Task: estimate the DFT (r2SCAN) result for lead tin telluride (PbSn4Te5) (C2/m).
Answer: cell length a 7.844 angstrom, lattice constant b 4.529 angstrom and unit-cell parameter c 18.68 angstrom

Task: estimate the DFT-PBEsol result for the (001) face of scandium bismuth selenide (Sc5Bi4Se) (I4/mmm) (14.6 Å thick film).
Answer: mean density of states in a window of roughly ±0.2 eV centred on E_F 0.310 states/eV per atom

Q: What does HSE06+D3(BJ) give for a 2D sheet of Zr2Sn3S3Se7 (Cm) (2L) (remark: doubtful: this k-mesh is coarse for a metal)?
A: The CBM depth below vacuum is 5.92 eV.

Q: What does hybrid DFT (HSE06) give for a neutral P vacancy (4-fold site) in CsCd4P3 (P4/mmm) (32-atom cell) (remark: doubtful)?
A: The calculated largest spacing between adjacent energy levels near the Fermi level is 0.428 eV and the total magnetization of the cell is 1 Bohr magnetons.

Task: estimate the WC result for the (110) face of rubidium potassium cadmium oxide (RbKCdO2) (I4mm) (8.5 Å thick film).
Answer: ionization energy 3.63 eV

Q: What does DFT-PBEsol give for the (100) surface of NdCuAl3 (I4mm) (4.2 Å film)?
A: The mean density of states in a window of roughly ±0.2 eV centred on E_F is 1.652 states/eV per atom, the spin polarization near the Fermi level is 44.56 % and the largest single-site spin moment (m_max) is 3.380 Bohr magnetons.

Q: What does DFT-PBEsol give for Mg2GeO4 (Fd-3m)?
A: The orientationally averaged effective hole mass (harmonic average) is 0.891 m_0.

Q: What does EAM (force field) give for FeMo5Co intermetallic (Amm2)?
A: The bulk modulus K is 199 GPa.

Q: What does SevenNet-l3i5 (machine-learned potential) give for Ni7PdSe8 (P-3m1)?
A: The volume is 15.8 Å3/atom.

Q: What does r2SCAN+SOC give for the body-centered cubic Au(311) surface (3.4 Å thick film) (remark: doubtful: it includes the strain energy of another functional's geometry)?
A: The surface energy is 1.14 J/m².
In the lab, Au (fcc, Fm-3m) shows a mean surface energy of 1.4 J/m².

Task: estimate the hybrid DFT (HSE06) result for the (110) face of RuCoGa2 intermetallic (Fm-3m) (4.1 Å thick film).
Answer: net magnetization 0.53 μB per atom

Task: estimate the r2SCAN+rVV10 result for IrCo2Ni intermetallic (P-6m2).
Answer: net magnetization 1.31 μB per atom

Q: What does optPBE-vdW give for a (001) surface slab of CoPt intermetallic (~7 Å thick, outermost Pt replaced by Rh)?
A: The work function Φ is 5.20 eV.

Q: What does DFT (LDA) give for neutral v_{S} (site 6 of 7) in ZrSn3S7Se (P1) (24-atom cell, μ_i = μ_i(pure element)) (remark: doubtful: it includes the strain energy of another functional's geometry)?
A: The ΔE_f is 1.63 eV.

Task: estimate the rSCAN result for neutral La_{Pt} in lanthanum platinum silicide (La3Pt2Si4) (C2/m) (27-atom cell, μ_i = μ_i(pure element)) (remark: doubtful: it includes the strain energy of another functional's geometry).
Answer: ΔE_f 3.88 eV

Q: What does r2SCAN+rVV10 give for the (001) face of magnesium vanadium oxide (MgV2O6) (C2/c) (10.8 Å thick film)?
A: The calculated minimum direct band gap is 3.081 eV.

Task: estimate the HSEsol result for WMoIrRh intermetallic (Pmmm).
Answer: mean density of states in a window of roughly ±0.4 eV centred on E_F 0.387 states/eV per atom

Task: estimate the DFT (LDA) result for the (001) face of yttrium nickel silicide (Y2NiSi2) (C2/m) (8.8 Å thick film) (remark: doubtful: it includes the strain energy of another functional's geometry).
Answer: surface energy 1.54 J/m²

Task: estimate the hybrid DFT (HSE06) result for AgBi2O3F (P21/m).
Answer: calculated largest spacing between adjacent energy levels near the Fermi level 2.616 eV and calculated ε(lowest unoccupied) − ε(highest occupied) 2.616 eV

Q: What does hybrid DFT (HSE06) give for a 2D sheet of TlHCl2 (P21/m) (3L)?
A: The CBM depth below vacuum is 3.14 eV.

Q: What does hybrid DFT (HSE06) give for the (100) face of Pt3Au2Cu4 intermetallic (C2/m) (8.0 Å thick film) (remark: doubtful: it includes the strain energy of another functional's geometry)?
A: The surface energy is 1.58 J/m².

Task: estimate the DD-r2SCANH result for zirconium titanium tin sulfide (ZrTi2Sn2S10) (P3m1).
Answer: calculated largest spacing between adjacent energy levels near the Fermi level 1.215 eV and calculated ε(lowest unoccupied) − ε(highest occupied) 1.215 eV

Q: What does PET-MAD-S 1.6 (machine-learned potential) give for the (010) surface of NaLi2AsO4 (Pmn21) (10.4 Å film)?
A: The surface energy is 0.51 J/m².

Task: estimate the DFT (r2SCAN) result for the (100) face of Pd4Au5 intermetallic (I4/mmm) (8.5 Å thick film).
Answer: average nearest-neighbor distance ⟨d_NN⟩ 2.771 angstrom, distance between the top and bottom atomic planes of the slab 7.085 angstrom and closest atom–atom distance 2.757 angstrom